Computed values

## Si$_{0.5}$Ge$_{0.5}$(100) with Si-OH and Ge-H on every dimer, zigzagging between the two sides of the row, reaction Ge-H* + MoOCl4 → Ge-MoOCl3* + HCl, 1.22 nm² surface unit cell
rev-vdW-DF2//r²SCAN+rVV10 results
remark: r2SCAN+rVV10 missed its lab check on barriers; one random arrangement of the alloy
apparent activation energy relative to the separated reactants: -0.65 eV

## a-HfO$_{2}$ slab with 6.7 surface OH per nm², reaction O-H* + HfCp(OMe)3 → O-Hf(C5H5)(OMe)2* + MeOH (HfCp(OMe)3 = (cyclopentadienyl)trimethoxohafnium) at a full inhibitor layer of butanethiol (bound by BuSH + OH* → C4H9S* + H2O; 3.3 per nm²), 1.19 nm² surface unit cell, gas-phase pressure of 10 Pa
transition-state theory on ωB97M-V//r²SCAN+rVV10 results
remark: not checked against measurements; a surface atom is drawn up, over an unknown barrier; an unconfirmed saddle; one patch of a glass that a learned potential made; with estimated vibrations
lg(k/s⁻¹) for the reaction starting from the adsorbed state, 250 °C: -3.2

## non-crystalline WO$_{3}$ bearing 4.1 surface OH per nm² to mimic the native oxide of W metal in comparison with non-crystalline SiO$_{2}$ bearing 4.1 surface OH per nm², initial uptake of bis(ethylbenzene)molybdenum with no inhibitor, precursor pressure at the surface 10 Pa
transition-state theory on optB88-vdW//r²SCAN+rVV10 (no better than guessing on published processes) results
remark: r2SCAN+rVV10 missed its lab check on sticking probabilities; first steps on ideal surfaces, not a film's selectivity; one patch of a glass that a learned potential made; the limits are for a further step that takes 1 s or no time; the slab has a lower form; this approach missed its lab check on selectivity; uptake on SiO2 is rough; uptake on oxidised W is rough
lower-bound estimate of the decadic logarithm of the uptake-rate ratio of oxidised W to SiO$_{2}$ at 150 °C: 0.0
lower-bound estimate of the decadic logarithm of the uptake-rate ratio of oxidised W to SiO$_{2}$ at 250 °C: 1.9
lower-bound estimate of the decadic logarithm of the uptake-rate ratio of oxidised W to SiO$_{2}$ at 350 °C: 1.9
log10(r$_{ox}$-W/r_SiO$_{2}$) upper bound (150 °C): 3.2
log10(r$_{ox}$-W/r_SiO$_{2}$) upper bound (250 °C): 6.2
log10(r$_{ox}$-W/r_SiO$_{2}$) upper bound (350 °C): 7.7

## bare (0001) face of ruthenium, reaction Hf(NMe2)4 → C8H23HfN4* + H* (by C-H scission; Hf(NMe2)4 = tetrakis(dimethylamido)hafnium) at a full inhibitor layer of CF3C2H4SH (bound by CF3C2H4SH → C3H4SF3* + ½ H2; 5.7 per nm²), less one molecule per cell,, 1.57 nm² surface unit cell, gas-phase pressure of 10 Pa
transition-state theory on optB88-vdW//r²SCAN+rVV10 results
remark: not checked against measurements; an unconfirmed saddle; the reference layer relaxed to a lower form; with estimated vibrations
Arrhenius parameter E$_{a}$ for the rate constant from the adsorbed state at 250 °C: 1.52 eV
lg(k/s⁻¹) for the reaction starting from the adsorbed state, 250 °C: -6.0
lg of the reactive collision probability at the surface at 250 °C: -18.9

## bare TiN(100), reaction [C4H9S]* + SiH3(NSi2H6) → NSi2H6* + [C4H9S]SiH3 at a full inhibitor layer of butanethiol (bound by BuSH → C4H9S* + ½ H2; 5.6 per nm²), less one molecule per cell,, 1.78 nm² cell
r²SCAN+rVV10 results
remark: not checked against measurements; a higher saddle may lie on the way; an unconfirmed saddle; its electronic state is in doubt; other bonds change too; the reference layer relaxed to a lower form
activation barrier relative to the adsorbed state: 1.83 eV

## bare (110) face of tungsten, tetrakis(dimethylamido)hafnium adsorbed on a full inhibitor layer of benzenethiol (bound by PhSH → C6H5S* + ½ H2; 2.0 per nm²), 1.48 nm² surface unit cell
r²SCAN+rVV10 results
shortest intermolecular H···H contact (molecule to inhibitor): 2.17 Å
vertical distance of the precursor's Hf above the undisturbed layer's highest heavy atom: 4.0 Å
q$_{Bader}$ of the adsorbed molecule: 0.01 e

## amorphous MoO3 with 4.1 OH per nm² (a model of molybdenum's native oxide), carrying the product of Ru(dmbd)(CO)3 → Ru(dmbd)(CO)2* + CO, reaction Ru(dmbd)(CO)2* + H2 → Ru(dmbd)(CO)(H2)* + CO, 1.46 nm² surface unit cell, gas-phase pressure of 10 Pa
transition-state theory on optB88-vdW//r²SCAN+rVV10 results
remark: not checked against measurements; from a constrained structure, not a true saddle; its electronic state is in doubt; one patch of a glass that a learned potential made; the precursor's own reaction is doubtful; with estimated vibrations
lg(k/s⁻¹) for the reaction starting from the adsorbed state, 250 °C: 2.2

## bare (111) face of copper, reaction RuO4 → RuO3* + O* at a full inhibitor layer of butanethiol (bound by BuSH → C4H9S* + ½ H2; 6.1 per nm²), 1.48 nm² surface unit cell, gas-phase pressure of 10 Pa
transition-state theory on r²SCAN+rVV10 results
remark: not checked against measurements; from a constrained structure, not a true saddle; the inhibitors move aside, over an unknown barrier; the top may be a constrained point on the way into the layer; the top of the way in, as none of the reaction's own was located; with estimated vibrations
lg of the reactive collision probability at the surface at 250 °C: -6.6

## methylated a-SiO$_{2}$ slab modeling SiOCH, bearing 2.8 Si-CH$_{3}$ groups and 1.4 OH groups per nm², reaction [C9H17N2]* + Ru(tmm)(CO)3 → [C9H17N2]Ru(tmm)(CO)2* + CO (Ru(tmm)(CO)3 = tricarbonyl(trimethylenemethane)ruthenium) at a full inhibitor layer of 1,3-diisopropylimidazol-2-ylidene (bound by IiPr + H* → C9H17N2*; 0.7 per nm²), 1.45 nm² surface unit cell
optB88-vdW//r²SCAN+rVV10 results
remark: not checked against measurements; a higher saddle may lie on the way; from a constrained structure, not a true saddle; one patch of a glass that a learned potential made; the slab may have a lower form
apparent activation energy relative to the separated reactants: 1.83 eV
activation barrier relative to the adsorbed state: 2.59 eV

## bare (110) face of molybdenum, reaction [C4H9S]* + InCp → C5H5* + [C4H9S]In (InCp = (cyclopentadienyl)indium) at a full inhibitor layer of butanethiol (bound by BuSH → C4H9S* + ½ H2; 5.9 per nm²), less one molecule per cell,, 1.54 nm² surface unit cell
rev-vdW-DF2//r²SCAN+rVV10 results
remark: not checked against measurements
ΔE$_{rxn}$ (separated reactants → separated products): 1.95 eV

## amorphous WO3 with 4.1 OH per nm² (a model of tungsten's native oxide), reaction O-H* + Ru(EtCp)(dmpd) → O-Ru(dmpd)* + EtCpH (Ru(EtCp)(dmpd) = (2,4-dimethylpentadienyl)(ethylcyclopentadienyl)ruthenium), 1.46 nm² cell
HSE06-D3(BJ)//r²SCAN+rVV10 results
remark: not checked against measurements; one patch of a glass that a learned potential made
ΔE$_{rxn}$ (separated reactants → adsorbed products): -0.47 eV
ΔE$_{rxn}$ (separated reactants → separated products): 0.33 eV
desorption energy E$_{des}$ of the gas-phase product: 0.80 eV

## Ge(100)-(2×1):H with one H per dimer atom, SiCl4 adsorbed, 1.28 nm² surface unit cell
optB88-vdW//r²SCAN+rVV10 results
remark: not checked against measurements
E$_{ads}$ of the molecule (negative = bound): -0.43 eV